{"formula": "H-terminated Ge(111) (one H per surface Ge atom)", "case": "etch step (*Ge)GeBr3 + H2O(g) → *GeH + GeBr3(OH)(g) (H2O breaking the last Ge-Ge back bond), 1.25 nm² surface cell", "xc": "r2SCAN+rVV10", "remark": "its k-points omit Γ, so the gap may be too wide", "highest occupied level of the slab (before the step, relative to vacuum) [eV]": -5.28, "lowest unoccupied level of the slab (before the step, relative to vacuum) [eV]": -3.79, "highest occupied level of the slab (after the step, with any gaseous product gone, relative to vacuum) [eV]": -4.69}
{"formula": "α-cristobalite SiO₂(101) at a hydroxyl coverage of 4.9 nm⁻² (one OH per silanol Si)", "case": "reaction O-WF4(OH)* + H2O → O-WF3(OH)2* + HF (co-reactant's ligand exchange; following O-H* + WF6 → O-WF5* + HF and then O-WF5* + H2O → O-WF4(OH)* + HF; the grafted W is bonded to one O of the surface), 1.63 nm² supercell", "xc": "r2SCAN+rVV10", "highest occupied level of the slab (before the step, relative to vacuum) [eV]": -8.62, "lowest unoccupied level of the slab (before the step, relative to vacuum) [eV]": -4.70, "highest occupied level of the slab (after the step, with any gaseous product gone, relative to vacuum) [eV]": -8.49, "lowest unoccupied level of the slab (after the step, with any gaseous product gone, relative to vacuum) [eV]": -4.59}
{"formula": "(100) silicon with a 2×1 dimer reconstruction and every dimer atom singly Cl-terminated", "case": "etch step Cl2(g) → Cl (on a further Si) + Cl (on a further Si and its neighbour Si), with the surface's Si-Si parted (the first reaction of Cl2 near the C-Si dimer bond of (*Si)2(*SiCl)CCl; C in place of the reacting Si atom), 1.18 nm² surface cell", "xc": "r2SCAN+rVV10", "remark": "its k-points omit Γ, so the gap may be too wide", "highest occupied level of the slab (before the step, relative to vacuum) [eV]": -6.22, "lowest unoccupied level of the slab (before the step, relative to vacuum) [eV]": -4.77}
{"formula": "hydroxylated α-Al2O3(1-102), with 4.1 terminal OH and 4.1 bridging OH per nm²", "case": "etch step *Al + *OH + HCl(g) + H2O(g) → *Al-Cl + H2O(g) + H2O(g) (HCl turning OH into H2O, with H2O as the proton's relay), 1.22 nm² cell", "xc": "r2SCAN+rVV10", "highest occupied level of the slab (before the step, relative to vacuum) [eV]": -6.54, "lowest unoccupied level of the slab (before the step, relative to vacuum) [eV]": -1.35}